Crystal, Space group, Method, D(E) averaged from about 0.4 eV below to about 0.4 eV above EF [states/eV per atom], Largest local magnetic moment (spin contribution) [μB]
UNi2Ge2, No. 139, rVV10, 1.304, 2.089